compound; symmetry; method; k²_max (thickness-shear mode) [%]; max. e31,f (clamped film) [C/m²]; energy-harvesting figure of merit FOM_max [GPa]
MnHf(AsO4)2; I-4m2; r2SCAN+U and HSE06; 2.0; 0.48; 2.3